Computed values

Task: estimate the GGA-PBEsol result for TaZrN2 (#189) (lattice fixed to that of TaNbN2).
Answer: phonon-limited basal-plane resistivity at 300 K 14.17 micro-ohm cm, phonon contribution to the c-axis resistivity at 300 K 27.23 micro-ohm cm, dimensionless electron–phonon coupling λ_el-ph 0.349 and electron MFP at 300 K 6.888 nm

Task: estimate the HSE06 hybrid DFT result for InAl2P3 (#156).
Answer: theoretical bandgap energy 1.97 eV

Task: estimate the r2SCAN meta-GGA result for ordered Mg0.25Zn0.75S0.25Te0.25Se0.5 (#25).
Answer: density 4.632 g/cm3, average distance from each atom to its closest neighbor 2.447 Å, lattice parameter a 4.070 Å, unit-cell edge length b 8.287 Å, unit-cell parameter c 5.719 Å and mean Se–neighbor distance (4 nearest neighbors) 2.492 Å

Task: estimate the GGA-PBEsol result for NbHfCN (#119).
Answer: V/N 11.3 Å^3/atom